Crystal & Space group & Functional & Volume [Å³/atom] \\
\hline
HfMo5CN5 & P3m1 & PET-OMAD-S (machine-learned potential) & 10.1 \\